{"formula": "Σ81 (778)[1-10] symmetric tilt grain boundary in bcc W", "xc": "DFT (PBEsol)", "remark": "not checked against measurements", "work of separation per unit area [J m-2]": 5.42}
{"formula": "Σ79 (11 1 6)[11-2] symmetric tilt grain boundary in bcc Mo", "xc": "r2SCAN meta-GGA", "remark": "not checked against measurements", "work of separation per unit area [J m-2]": 4.38}